Crystal & Space group & System & Theory & Remark & Result \\
\hline
VTi$_{3}$Si$_{4}$ & Pmmm, #47 & - & PBEsol & - & density of states N(E) averaged over approximately E$_{F}$ ± 0.4 eV 0.646 states/eV per atom \\
ZnAl$_{3}$C$_{3}$ & R3m, #160 & Cd$_{Zn}$, with 14.3% cadmium & r2SCAN & doubtful & density of states N(E) averaged over approximately E$_{F}$ ± 0.4 eV 0.386 states/eV per atom \\
Ti$_{3}$NbAl$_{2}$C$_{2}$ & P3m1, #156 & - & PBE & - & density of states N(E) averaged over approximately E$_{F}$ ± 0.4 eV 0.383 states/eV per atom \\
Nb3AsP2 & Imm2 & Pb substituting for As (site 2 of 2), 25% Pb & LAK & - & density of states N(E) averaged over approximately E$_{F}$ ± 0.4 eV 0.293 states/eV per atom \\
nickel (Ni) & - & Zn$_{Ni}$, 1 in every 27 substituted & PBEsol & - & density of states N(E) averaged over approximately E$_{F}$ ± 0.4 eV 1.529 states/eV per atom; spin polarization near E$_{F}$ -64.64 %; M$_{tot}$ per cell 15.72 μ_B; largest local magnetic moment (spin contribution) 0.678 μ_B \\
SnGe & I$\bar{4}$m2, #119 & - & r2SCAN+SOC & - & density of states N(E) averaged over approximately E$_{F}$ ± 0.4 eV 0.401 states/eV per atom \\
Fe$_{2}$Pt$_{3}$Ni$_{3}$ & Pmm2, #25 & Pt$_{Fe}^{×}$ (site 2 of 2), 32 atoms/cell & PBEsol & - & density of states N(E) averaged over approximately E$_{F}$ ± 0.4 eV 0.947 states/eV per atom; spin polarization near E$_{F}$ -42.92 %; M$_{tot}$ per cell 34.1 μ_B; largest local magnetic moment (spin contribution) 3.043 μ_B \\
Fe$_{5}$Ni$_{3}$ & C222, #21 & Zn$_{Fe}$ (site 3 of 4), 20% zinc-substituted, +2% equibiaxial strain in (001) ∥ cubic {110} & PBEsol & - & density of states N(E) averaged over approximately E$_{F}$ ± 0.4 eV 0.959 states/eV per atom; spin polarization near E$_{F}$ -48.02 %; M$_{tot}$ per cell 11.54 μ_B; largest local magnetic moment (spin contribution) 2.558 μ_B \\
SiSn & R$\bar{3}$m, #166 & - & r2SCAN & - & density of states N(E) averaged over approximately E$_{F}$ ± 0.4 eV 0.211 states/eV per atom \\
PtGa$_{2}$ & I4/mmm, #139 & biaxially strained by -0.8% in the (001) plane & r2SCAN & - & density of states N(E) averaged over approximately E$_{F}$ ± 0.4 eV 0.373 states/eV per atom \\
WSTe & P3m1, #156 & - & r2SCAN+D3(BJ) & - & density of states N(E) averaged over approximately E$_{F}$ ± 0.4 eV 0.052 states/eV per atom \\
Sn$_{3}$Ge$_{5}$ & R3m, #160 & F$_{i}^{×}$, 32 atoms/cell & PBEsol & - & density of states N(E) averaged over approximately E$_{F}$ ± 0.4 eV 0.117 states/eV per atom \\